First-principles data

formula	space group	method	result
Na2(O2)Cl	C2/m, #12	r²SCAN	⟨q_Bader⟩(Na) 0.89 e; ⟨q_Bader⟩(Cl) -0.86 e; ⟨q_Bader⟩(O) -0.46 e
ordered CuTe0.25Se0.75	Pmn2_1, #31	r²SCAN	⟨q_Bader⟩(Cu) 0.42 e; ⟨q_Bader⟩(Te) -0.12 e; ⟨q_Bader⟩(Se) -0.53 e